First-principles data

Fe2GeSe4 (Pmn21) by r2SCAN meta-GGA -> density 4.86 g/cm³, energy above competing phases 47 meV/atom, cohesive energy 3.66 eV/atom [measured: Fe2GeSe4 (orthorhombic, Pnma): density = 5.42 g/cm³ (X-ray density)]
LaBi3O4Te2 (Cmcm) by r2SCAN+D4 -> density 8.74 g/cm³
Rb3V2Br9 (P63/mmc) by r2SCAN+U+rVV10 -> density 4.15 g/cm³, energy above competing phases -34 meV/atom
Li3CdZn2Sb3 (Imm2) by r2SCAN+rVV10 -> density 5.26 g/cm³, energy above competing phases 13 meV/atom, cohesive energy 2.42 eV/atom
α-Li2IrO3 (C2/m) by r2SCAN meta-GGA -> density 7.83 g/cm³
MgFeInS4 (Imma) by r2SCAN meta-GGA -> density 3.70 g/cm³, energy above competing phases 69 meV/atom, cohesive energy 3.83 eV/atom
NaLaTi2O6 (R32) by r2SCAN+rVV10 -> density 5.14 g/cm³, energy above competing phases -5 meV/atom, cohesive energy 6.60 eV/atom
RuVO2F6 (P21) by r2SCAN+U -> density 3.86 g/cm³